Pd3Ge4 (R-3m); r2SCAN; real relative permittivity (n² − k²) at 633 nm -7.2; imaginary part of the dielectric constant at a wavelength of 633 nm 18
CuMg2(PO4)2 (P-1); r²SCAN shifted to the HSE06 gap; refractive index (589 nm, 17° from c) 1.60; 589 nm refractive index along an indicatrix axis inclined at 23° to b 1.69; principal refractive index at 589 nm (29° from a) 1.71